near-interface O vacancy with both H and F added, for a-SiO2 on a-InGaZnO4, 5.6 Å from interface 1 on the amorphous SiO2 side by HISS (remark: one site in one model; not checked against measurements) -> binding energy (positive if bound) relative to a free H atom and a free F atom (charge +2 before and after) 8.04 eV, binding energy (positive if bound) relative to a free H atom and a free F atom (charge 0 before and after) 7.78 eV, binding energy (positive if bound) relative to a free H atom and a free F atom (Fermi level at the VBM of amorphous InGaZnO4) 8.04 eV, binding energy (positive if bound) relative to a free H atom and a free F atom (Fermi level at mid-gap of amorphous InGaZnO4) 8.04 eV, binding energy (positive if bound) relative to a free H atom and a free F atom (Fermi level at the CBM of amorphous InGaZnO4) 8.04 eV
an O vacancy with added H and F near the interface of amorphous Al2O3 on amorphous InGaZn4O7, 0.2 Å into the amorphous Al2O3 from interface 1 by HISS (remark: one site in one model; not checked against measurements) -> binding energy (positive if bound) relative to a free H atom and a free F atom (charge 0 before and after) 7.66 eV, binding energy (positive if bound) relative to a free H atom and a free F atom (Fermi level at the CBM of amorphous InGaZn4O7) 7.66 eV
near-interface O vacancy with both H and F added, for a-Al2O3 on a-InGaZnO4, 0.2 Å from interface 1 on the amorphous InGaZnO4 side by HISS (remark: one site in one model; a lower structure may be missing; not checked against measurements) -> binding energy (positive if bound) relative to a free H atom and a free F atom (charge +2 before and after) 8.01 eV, binding energy (positive if bound) relative to a free H atom and a free F atom (Fermi level at the VBM of amorphous InGaZnO4) 8.01 eV, binding energy (positive if bound) relative to a free H atom and a free F atom (Fermi level at mid-gap of amorphous InGaZnO4) 8.01 eV